Computed values

| crystal | system | functional | remark | result |
|---|---|---|---|---|
| oxidative addition (OA) saddle point of the gas-phase reaction Ru(CO)3 + H2O → RuH(OH)(CO)3 | on the singlet surface | ωB97X-D3(BJ) | - | r(O–H) for the bond being broken 1.41 Å; MBO of the breaking O–H bond 0.35; distance between the Ru and O atoms of the bond being made 2.08 Å; Mayer's bond order for the nascent ruthenium-oxygen bond 0.50; distance between the Ru and H atoms of the bond being made 1.62 Å; Mayer's bond order for the nascent ruthenium-hydrogen bond 0.63 |
| F loss from C2F5Br⁺ to give CF2BrCF2⁺ in the gas phase | parent molecule: bromopentafluoroethane | ωB97M-V//ωB97X-D3(BJ) | not checked against measurements | energy of dissociation at 0 K 2.75 eV |